First-principles data

Within PBEsol on rescaled r2SCAN geometries, a pair of N atoms occupying interstitial sites in ruthenium aluminide in Pm-3m, cubic (CsCl-type host, 108-site supercell, N–N distance 3.02 Å, 2 host neighbours shared, environment of each N 2 Al + 4 Ru) (remark: not checked against measurements) is found to have a binding energy (positive if they attract) of -0.207 eV.
Within rev-vdW-DF2, Si-terminated Mo3Si(110) with subsurface interstitial F (weakest-bound of 7 F_ads per cell (10.3 nm⁻²) taken to its lowest-energy F_sub site ≤ 2.15 Å deep, the rest remaining F_ads) (remark: this method missed its lab check on pure metals; reference state: metastable, as a structure with another adatom moved lies lower) is found to have an energy relative to F on the surface of 4.81 eV.
Within DFT-r2SCAN, gallium antimonide in F-43m, cubic (under [221] uniaxial tensile stress) is found to have a Young's modulus (at small strain) of 96 GPa.
Within r2SCAN+rVV10, the reaction Zr* + 4 F* + 3 Si(CH3)3(OCH3)(g) → Zr vacancy + ZrF(OCH3)3(g) + 3 SiF(CH3)3(g) at a top Zr atom (originally bonded to 6 F) on ZrF4 (amorphous) (cell area 1.39 nm²) (remark: this method missed its lab check on which materials etch; one site of one small amorphous model) is found to have an overall reaction energy per atom removed of 2.69 eV.
The reaction O-Sb(NMe2)2* + H → O-Sb(NMe2)(NMeCH2)* + H2 (hydrogen abstraction by a radical; following O-H* + Sb(NMe2)3 → O-Sb(NMe2)2* + HNMe2; the grafted Sb is bonded to one O of the surface) on α-cristobalite SiO2(101) with 4.9 single Si-OH groups per nm² (surface supercell of 1.63 nm²) was studied in rev-vdW-DF2//r2SCAN+rVV10 (remark: not checked against measurements), where its adsorption energy before reaction (negative if bound) equals -0.13 eV, its reaction energy (from the separated reactants to the separated products) equals -0.79 eV, its reaction energy (from the separated reactants to the adsorbed products, before desorption) equals -0.85 eV and its desorption energy of the gaseous product equals 0.05 eV.
Within DD-PBE0 on HSE06 geometries, the point defect Co(Al) in aluminum nitride (charge -1, spin 3/2, about C3v symmetry, nucleus: N with 3 Al at 1.84 Å and 1 Co at 2.03 Å, 2.03 Å from the atom with the most spin) is found to have an isotropic ¹⁴N hyperfine coupling a of 3.67 MHz, an axial ¹⁴N hyperfine coupling b (A∥ = a + 2b) of 0.79 MHz, a quadrupole coupling eQVzz/h of ¹⁴N of 0.27 MHz and a net spin on the atom (in its Voronoi cell) of 0.058 electrons.
Within PBE0-D3(BJ) on r2SCAN+rVV10 geometries, the reaction Si-N + HCl → Si-Cl + H-N of one molecule with one Si-N bond in amorphous Si2N2O (at one 1.73 Å bond picked for a low transition state, with the attacked Si bonded to 1 O and 3 N, and the leaving N to 3 Si at angles of 93° and 156° to the bond) (remark: barely checked against measurements; a learned potential made the glass; probably about 0.2 eV too low, to judge by coupled cluster on molecules; the attacked bond doesn't fully break; a higher saddle may lie on the way) is found to have a transition-state energy (relative to the free gas and the empty glass) of 0.81 eV and an activation barrier (from the molecule's lowest state beside the bond) of 0.62 eV.
gaseous RhHCp(SH)(CO) was studied in ωB97X-D3(BJ), where its dipole moment equals 4.24 D.
Co on C's site in C in Fd-3m (charge 0, spin 1/2, about C2v symmetry, nucleus: Co with 4 C at 1.73 to 1.75 Å, part of the defect and with the most spin) was studied in DFT-HSE06 (remark: transition-metal guests' couplings missed their lab check; the orbital term is left out, and may be large), where its principal ⁵⁹Co hyperfine value (smallest in size) equals -20.0 MHz, its principal ⁵⁹Co hyperfine value (middle in size) equals 230 MHz, its principal ⁵⁹Co hyperfine value (largest in size) equals -303 MHz and its core-polarization part of the isotropic ⁵⁹Co hyperfine coupling equals -101 MHz.
Within DFT-r2SCAN, YCoSi2 in Cmcm (remark: not checked against measurements) is found to have an electron-phonon coupling constant λ of 0.473, a transport electron-phonon coupling constant λ_tr (along a) of 0.481, a transport electron-phonon coupling constant λ_tr (along b) of 0.524, a transport electron-phonon coupling constant λ_tr (along c) of 0.478 and a logarithmic average phonon energy ω_log of 19.2 meV.
gas-phase ligand exchange between CrO2Cl2 and SiH(CH3)3 to form CrH(O)2Cl and SiCl(CH3)3 was studied in PBE0-D3(BJ)//ωB97X-D3(BJ) (remark: not checked against measurements), where its activation enthalpy at 298 K (from separated reactants, singlet path) equals 61.6 kJ/mol.
the gas-phase dissociative electron attachment e⁻ + ZnHPh → ZnH⁻ + Ph was studied in CCSD(T)//ωB97X-D3(BJ) (remark: not checked against measurements), where its thermochemical threshold energy at 0 K equals 2.91 eV.
The point defect Al(Sn) in cassiterite (tin dioxide) (spin magnetic moments of 2 and 1 μB in charge states +1 and 0, respectively) was studied in DD-r2SCAN (remark: from an extrapolated curve; such barriers missed their lab check, and real ones can be far lower), where its classical capture barrier from the configuration-coordinate curves (electron capture at charge +1) equals 0.65 eV, its Marcus capture barrier (electron capture at charge +1) equals 0.56 eV, its classical capture barrier from the configuration-coordinate curves (hole capture at charge 0) equals 0.02 eV and its Marcus capture barrier (hole capture at charge 0) equals 0.02 eV.
The reaction O(surface) + 2 HBr(g) → 2 Br(surface) + H2O(g) on Br-substituted bixbyite Y2O3(111) (initially bare, 1.5 O nm⁻² replaced, 2 Br for each) (cell area 1.94 nm²) was studied in RPA@PBEsol//r2SCAN+rVV10 (remark: not checked against measurements), where its mean reaction energy (from zero up to this coverage) equals -3.71 eV.
Within DD-PBE0 on HSE06 geometries, the F(i)–Ga(Si) center in 4H-silicon carbide (4H polytype, charge -1, spin 1/2, on the hexagonal site of Si, about C1 symmetry, nucleus: Si with 1 F at 1.79 Å and 4 C at 1.89 to 1.94 Å, 1.89 Å from the atom with the most spin) (remark: this charge is never the stable one) is found to have a net spin on the atom (in its Voronoi cell) of -0.006 electrons.
gaseous MoH4 (name: molybdenum tetrahydride) was studied in G0W0@ωB97X-D3(BJ)//ωB97X-D3(BJ) (remark: not checked against measurements), where its binding energy of occupied level 1 (counted from the highest, with levels of like energy grouped) equals 9.5 eV, its binding energy of occupied level 2 (counted from the highest, with levels of like energy grouped) equals 11.6 eV, its binding energy of occupied level 3 (counted from the highest, with levels of like energy grouped) equals 11.9 eV and its binding energy of occupied level 4 (counted from the highest, with levels of like energy grouped) equals 12.2 eV.
a free-standing ZrO2 slab (parent phase: tetragonal P42/nmc, orientation: (101), cation layers: 6) (3.6 × 3.6 × 5.2 Å indexing cell, bare, 1 Zr replaced by Ce per 45 Å² cell, dopants in the middle layers) was studied in r2SCAN+rVV10 (remark: not checked against measurements), where its mean effective coordination number of Ce equals 7.7, its mean bond length of Ce equals 2.303 Å, its mean Bader charge of Ce equals 2.40 e and its mean change in the bond vectors far from the dopants equals 0.05 Å.
Within PBE0-D3(BJ)/SMD//B3LYP-D4 with no outer waters, the aqueous conversion of [Pb(C6H5O2)(H2O)2]⁺ (distorted seesaw, singlet, ligand bound by 1 phenolic O and 1 phenolic OH, protonated at coordinated phenolic O) to [Pb(C6H5O2)(H2O)3]⁺ (seesaw, singlet, ligand bound by 1 phenolic O, protonated at phenolic O) (balanced by liquid water; ligand, in any protonation state: catecholate) (remark: not checked against measurements) is found to have a standard Gibbs energy change at 25 °C of 14.9 kJ/mol.
Within DFT-HSE06, the point defect I(Sb) in aluminum antimonide (remark: a charge may not be stable; a further charge may be stable) is found to have a lowest stable charge of -2 e.
The Mg(Ti)–F(O) center in rutile titanium dioxide (charge state -1) was studied in DFT-r2SCAN (remark: such values missed their lab check), where its initial-state O 1s binding-energy shift from the perfect crystal (one atom 2.1 Å from the defect's centre) equals -0.29 eV, its initial-state O 1s binding-energy shift from the perfect crystal (mean over 2 atoms 2.3 Å from the defect's centre) equals -0.21 eV, its initial-state O 1s binding-energy shift from the perfect crystal (one atom 2.4 Å from the defect's centre) equals -0.30 eV, its initial-state O 1s binding-energy shift from the perfect crystal (one atom 3.0 Å from the defect's centre, the lower in value of 2 sorts there) equals -0.29 eV, its initial-state O 1s binding-energy shift from the perfect crystal (mean over 4 atoms 3.0 Å from the defect's centre, the higher in value of 2 sorts there) equals -0.02 eV and its initial-state O 1s binding-energy shift from the perfect crystal (mean over 2 atoms 3.6 Å from the defect's centre) equals -0.01 eV.
Within LAK on r2SCAN geometries, an O atom (bonded to 2 In and 1 Zn; 2.63 Å from the defect) at an O vacancy holding one H (charge +1; as H on metal; the missing O was bonded to 3 In and 1 Zn; nearest metals In at 2.1 Å, Zn at 2.4 Å, In at 2.6 Å, In at 2.7 Å and In at 3.0 Å) in amorphous In-Zn oxide (In:Zn = 2:1) (remark: such values missed their lab check; a learned potential made the glass; includes a lasting rearrangement of the glass) is found to have a quadrupole coupling C_Q of ¹⁷O of -2.33 MHz.
The etch step *Ga + *AsH2 + HBr(g) → *Ga-Br + AsH3(g) (HBr turning AsH2 into AsH3, with its Br going to Ga; once the site has reacted with 2 HBr) on clean In0.5Ga0.5As(110) (in-plane cell area of 1.46 nm²) was studied in HSE06-D3(BJ)//r2SCAN+rVV10 (remark: its k-points omit Γ, so the gap may be too wide; the alloy is an ordered stand-in), where its theoretical gap of the thin slab with its surface states (before the step) equals 1.97 eV, its highest occupied level of the slab (before the step, relative to vacuum) equals -6.02 eV, its lowest unoccupied level of the slab (before the step, relative to vacuum) equals -4.05 eV, its theoretical gap of the thin slab with its surface states (at the transition state) equals 1.91 eV, its theoretical gap of the thin slab with its surface states (after the step, with any gaseous product gone) equals 1.94 eV and its highest occupied level of the slab (after the step, with any gaseous product gone, relative to vacuum) equals -6.26 eV.
The reaction NH2* → NH* + H* (decomposition of an adsorbed fragment; the group's H moves to a surface Ge atom that is three or more bonds from its site, and its N atom bonds to a surface Ge atom that is bonded to its site) at the two atoms of one dimer (Ge-NH2 and Ge-H) on otherwise bare Ge(001)-(2×1) (surface supercell of 2.56 nm²) was studied in transition-state theory on r2SCAN+rVV10 (remark: this method missed its lab check on barriers), where its log10 of the rate constant of crossing the barrier in s⁻¹ (300 °C) equals -3.8, its log10 of the rate constant of crossing the barrier in s⁻¹ (400 °C) equals -1.5 and its log10 of the rate constant of crossing the barrier in s⁻¹ (500 °C) equals 0.3.
Within TASK, O on C's site with added H near the interface of nitrided SiO2 on the polar faces of 4H-SiC (depth 6.8 Å into 4H-SiC measured from interface 1, the (0001) Si face of 4H-SiC facing nitrided SiO2) (remark: one site in one model; one charge is only metastable; the passivant doesn't stay bonded at the defect; the same calculation in HSE06 missed its lab check) is found to have a transition level above valence band of 4H-SiC (+2/+1) of -1.28 eV.